Calculated properties

DFT-HSE06 gives a carbon atom occupying a nitrogen lattice site (site 4 of 7) in Sc₄Al₃N₇ in Cm (substitution level 1/21) a ΔE_sub of 4.67 eV.
DFT (LDA) predicts that P substituting for S (site 1 of 7) in Hf3ZrS7Se in P3m1 (1 in 28) (remark: doubtful: it includes the strain energy of another functional's geometry) has a ΔE_sub of 2.62 eV.
DFT-r2SCAN predicts that a lead atom occupying an aluminum lattice site (site 3 of 3) in InGaAl₂P₄ in P4̄m2 (substitution level 1/8) (remark: doubtful) has a ΔE_sub of 2.66 eV.
SevenNet-l3i5+D3(BJ) (machine-learned potential) gives a germanium atom occupying a phosphorus lattice site in CsRbCd₂P₂ in P3̄m1 (substitution level 1/8) a ΔE_sub of 0.98 eV.
r2SCAN+SOC gives a thallium atom occupying an aluminum lattice site in Zr₂AgAl in P4/mmm (substitution level 1/8) (remark: doubtful: it includes the strain energy of another functional's geometry) a ΔE_sub of 0.90 eV.
DFT-HSE06 gives an indium atom occupying a gold lattice site (site 2 of 3) in Ba₂Au₄Ga₃Sn in C222 (substitution level 1/12) a ΔE_sub of 0.35 eV.
DFT-r2SCAN gives a molybdenum atom occupying a niobium lattice site (site 1 of 4) in Ta₂Nb₄As₃P₃ in Cm (substitution level 1/12) a ΔE_sub of 0.94 eV.
GAM gives a niobium atom occupying a tantalum lattice site (site 4 of 4) in Ta₄Cr₂C₃ in P3m1 (substitution level 1/16) (remark: doubtful: it includes the strain energy of another functional's geometry) a ΔE_sub of 0.18 eV.
AM05 predicts that Se substituting for Te in HgZnSTe in P63mc (1 in 8) (remark: doubtful: it includes the strain energy of another functional's geometry) has a ΔE_sub of -0.35 eV.
DFT-r2SCAN predicts that Ge substituting for In (site 4 of 4) in In4Au3SnBi in P3m1 (1 in 16) has a ΔE_sub of 0.79 eV.
rMS-RPBEl gives S substituting for N (next to 1 B) in La2YNi2B2N3 in I4/mmm (1 in 15) (remark: doubtful: it includes the strain energy of another functional's geometry) a ΔE_sub of 1.20 eV.
r2SCAN+SOC predicts that an indium atom occupying a zinc lattice site (9-fold site) in Pt₂Zn₃Sn₂ in P6₃/mmc (substitution level 1/18) (remark: doubtful: it includes the strain energy of another functional's geometry) has a ΔE_sub of 0.46 eV.
DFT-HSE06 gives a cadmium atom occupying a zinc lattice site (site 2 of 3) in Sr₂AuZn₄Sn₃ in C222 (substitution level 1/12) a ΔE_sub of 0.08 eV.
DFT-HSE06 gives a ruthenium atom occupying a zirconium lattice site in Al₄Zr₂C₅ in R3̄m (substitution level 1/8) (remark: doubtful: it includes the strain energy of another functional's geometry) a ΔE_sub of 4.33 eV.
DFT-r2SCAN predicts that Be substituting for Zn in chalcopyrite ZnSnAs2 in I-42d (1 in 8) has a ΔE_sub of 0.15 eV.
PET-OMat-S (machine-learned potential) gives a cobalt atom occupying a magnesium lattice site (4-fold site) in beta′-Mg₉Si₅ (substitution level 1/18) a ΔE_sub of 0.39 eV.
DFT-HSE06 gives a zinc atom occupying an aluminum lattice site (6-fold site) in Y₃Ag₂Al₇ in C2/m (substitution level 1/21) a ΔE_sub of 0.30 eV.
HSE06+D3(BJ) predicts that a phosphorus atom occupying a sulfur lattice site (site 1 of 4) in Ga₈TeSe₃S₄ in Pm (substitution level 1/8) (remark: doubtful: it includes the strain energy of another functional's geometry) has a ΔE_sub of 2.06 eV.
r2SCAN+rVV10 predicts that K substituting for Ba in Ba2SrMgO in P4/mmm (1 in 12) has a ΔE_sub of 0.72 eV.
DFT (LDA) predicts that Ge substituting for Bi in RbInBiH in R3m (1 in 8) (remark: doubtful: it includes the strain energy of another functional's geometry) has a ΔE_sub of 0.84 eV.
DFT-r2SCAN predicts that Y substituting for Zr in ZrIr2In in P4/mmm (1 in 8) has a ΔE_sub of -0.08 eV.
DFT-r2SCAN predicts that Te substituting for I (next to 4 K and 2 Na) in K3Na2I5 in Immm (1 in 15) has a ΔE_sub of 2.56 eV.
DFT-PBEsol gives a zirconium atom occupying a lanthanum lattice site in La₂Zn₄Ga₃Sn in C222 (substitution level 1/6) a ΔE_sub of 2.09 eV.
DFT-r2SCAN gives a strontium atom occupying an indium lattice site (4-fold site) in InTe in I4/mcm (substitution level 1/16) (remark: doubtful) a ΔE_sub of -1.91 eV.